Calculated properties

ordered Hg0.5Zn0.5Te (P-4m2, #115), +3% (110) biaxial strain, out-of-plane dimension fixed; DFT (PBE); lowest zone-center optical phonon frequency (negative if imaginary): 29.60 cm^-1